{"compound": "BaSbAs₂", "space_group": "C2/m, monoclinic", "method": "optB86b-vdW", "formation energy [eV per atom]": -0.67}